Computed values

PBEsol run on InGa2AlP4 (space group P-42m), +1% biaxial strain in the (001) plane finished: ΔE vs. the undeformed cell = 1.430 meV per atom, mean in-plane normal stress in the tension-positive convention = 1.163 GPa
PBEsol run on SnZn4Se5 (space group Imm2), -0.5% biaxial strain in the (001) plane finished: ΔE vs. the undeformed cell = 0.198 meV per atom, mean in-plane normal stress in the tension-positive convention = -0.258 GPa